- H/Si(100)-(2×1) at 1 ML coverage (one H on each dimerized Si), band of the antisymmetric C-H stretch of CH3 bonded to O (the higher in wavenumber of 2 such; 2 modes per cell) at the reacting site after the step Si-H* + Si(nPr)(OMe)3 → Si-Si(nPr)(OMe)2* + MeOH, A<sub>cell</sub> = 1.2 nm²: rev-vdW-DF2 (remark: not checked against measurements; the product may have lower forms) integrated IR absorption intensity per cell, polarised along the surface normal 2.1 km/mol